First-principles data

Formula, Space group, Case, Theory, Density of states within about 0.4 eV of the Fermi level [states/eV per atom]
CrB-type YSi, Cmcm, -, v2-sregTM, 0.529
Au2ScY2, P4/mbm, "neutral Sc monovacancy, 30-atom cell", TASK, 0.901